When Cs3Ca2H7 (I4/mmm, #139) is calculated with DFT-PBE, the formation energy is -0.36 eV per atom. When rubidium tetrafluoroaluminate (P-62m, #189) is calculated with r²SCAN+rVV10, the formation energy is -3.69 eV per atom. When Li2Mg(CO3)2 (P-3, #147) is calculated with PBE0, the formation energy is -2.00 eV per atom. When CuZnGaS3 (C222_1, #20) is calculated with DFT-r2SCAN, the formation energy is -0.80 eV per atom. We ran DFT-PBE on Hg2SnF6 (C2/m, #12) and found that its formation energy is -1.91 eV per atom. When RbHg (P6_3/mmc, #194) is calculated with DFT-r2SCAN, the formation energy is -0.20 eV per atom. We ran DFT-r2SCAN on LiYBi2 (P4/nmm) and found that its formation energy is -0.73 eV per atom. We ran DFT-PBE on Li7CuO3(O2)4 (Cm, #8) and found that its formation energy is -1.08 eV per atom. When scrutinyite (plumbic oxide) is calculated with DFT-r2SCAN, the formation energy is -0.96 eV per atom. As measured, PbO2 (Pbcn) has a formation enthalpy of -265.95 kJ/mol (α (columbite type)). When MnCrTiO4 (P4_1, #76) is calculated with r²SCAN+U, the formation energy is -2.59 eV per atom. We ran DFT-r2SCAN on Al3PSe3 (Pmm2, #25) and found that its formation energy is -0.92 eV per atom. We ran DFT-PBE on K2Y2H7 (R-3m) and found that its formation energy is -0.41 eV per atom. We ran DFT-PBE on Ag3NdTe3 (R-3) (no spin) and found that its formation energy is -0.58 eV per atom. We ran DFT-PBE on MnGa3O6 (P-1, #2) and found that its formation energy is -1.75 eV per atom. When CoPt2Zn (P4/mmm, #123) is calculated with DFT-r2SCAN, the formation energy is -0.35 eV per atom. When Ba3Gd4O9 (R3, #146) is calculated with DFT-r2SCAN, the formation energy is -3.36 eV per atom. We ran r²SCAN+rVV10 on KNaMn2O4 (Pmmn) and found that its formation energy is -2.06 eV per atom. When Ni3GaAl2 (P4/mmm) is calculated with DFT-r2SCAN, the formation energy is -0.57 eV per atom. We ran DFT-r2SCAN on Gd3ONSe2 (C2/m, #12) and found that its formation energy is -2.51 eV per atom. When U2Os2C (Pmmm) is calculated with DFT-r2SCAN, the formation energy is -0.15 eV per atom. When BaMg4GeAs2 (P4/mmm, #123) is calculated with DFT-r2SCAN, the formation energy is -0.82 eV per atom. We ran DFT-r2SCAN on Hf2ZrO3 (P-62m, #189) (no spin) and found that its formation energy is -2.81 eV per atom. We ran DFT-r2SCAN on CoGa2Se4 (I-4, #82) and found that its formation energy is -0.61 eV per atom. We ran r²SCANh on cupric sulfate (C2/c, #15) and found that its formation energy is -1.27 eV per atom. As measured, CuSO4 (chalcocyanite, Pnma) has a formation enthalpy of -771.4 kJ/mol (298.15 K).